{"compound": "gas-phase dissociation Hf(NMe2)2(OH)2⁺ → Hf(NMe2)(OH)2 + NMe2⁺", "method": "ωB97M-V//ωB97X-D3(BJ)", "remark": "not checked against measurements; a ground state's spin is unsure; the ion is taken intact, though it has a lower isomer", "dissociation energy at 0 K [eV]": 5.67}